First-principles data

Task: estimate the DFT-PBEsol result for neutral antisite aluminum on the arsenic sublattice (Al_{As}) (site 1 of 5) in monoclinic Al4Ga4P3As5 (space group Pm, #6) (32-atom cell).
Answer: average nearest-neighbor outward relaxation at the defect site 0.083 Å and largest displacement magnitude among host-lattice atoms 0.159 Å

Task: estimate the DFT (r2SCAN) result for the (100) surface of Ge2Si (space group Imma) (7.9 Å film, hydrogen-capped).
Answer: centre-to-centre vertical distance between the film's highest and lowest atoms other than hydrogen 5.911 Å and shortest distance between non-H atoms 2.346 Å

Q: What does DFT-PBEsol give for a substitutional niobium impurity at the hafnium site (Nb_{Hf}) in orthorhombic HfO2 (space group Pca21, #29) (12.5% Nb)?
A: The total magnetization of the cell is 1 Bohr magnetons and the maximum site-projected spin moment is 0.687 Bohr magnetons.

Task: estimate the MACE-MPA-0 (machine-learned potential) result for Se substituting for N in wurtzite AlN (space group P63mc) (under +0.75% of biaxial strain in the (0001) plane, 1 in 18).
Answer: ΔE_sub 3.5 eV

Task: estimate the DFT-PBE result for monoclinic Al4P2AsSb(010) surface (space group Cm, #8) (4.1 Å film).
Answer: E_vac − E_CBM 3.7 eV

In experiments on TiO2 (anatase, I41/amd), the ionisation energy is 7.3 eV (valence band maximum relative to vacuum).
Task: estimate the DFT-PBEsol result for trigonal TiO2(10-11) surface (space group P3221, #154) (7.8 Å film).
Answer: ionization potential (IP) 7.9 eV

Task: estimate the DFT-PBE result for monoclinic TeSe(100) surface (space group C2, #5) (16.5 Å film).
Answer: mean distance to the closest neighbouring atom 2.561 Å, distance between the top and bottom atomic planes of the slab 14.82 Å and shortest interatomic distance 2.467 Å

Task: estimate the PBE+D3(BJ) result for a sheet of SiP2 (space group Pbam) (3 layers).
Answer: mean distance to the closest neighbouring atom 2.259 Å, geometric thickness (center to center of the outermost atoms) 19.55 Å and average interlayer distance d 6.930 Å